monoclinic Mo₃CaO₆ (space group #8)
functional: r2SCAN
formation energy: -2.19 eV per atom